DFT results

| compound | space group | theory | largest atom-resolved magnetic moment [Bohr magnetons] | saturation magnetization [T] | Fermi-level spin polarization magnitude [%] |
|---|---|---|---|---|---|
| triclinic titanium ruthenium oxide TiRu3O6 | P-1 | r2SCAN+U | 0.91 | 0.00 | 2 |